First-principles data

optB88-vdW//rev-vdW-DF2 run on CH3Br on Mo(321) (remark: the same calculation in rev-vdW-DF2 missed its lab check on binding energies) finished: Gibbs adsorption energy within the harmonic approximation at 200 °C and 10 Pa = 0.04 eV, Gibbs adsorption energy within the harmonic approximation at 300 °C and 10 Pa = 0.26 eV, Gibbs adsorption energy within the harmonic approximation at 400 °C and 10 Pa = 0.47 eV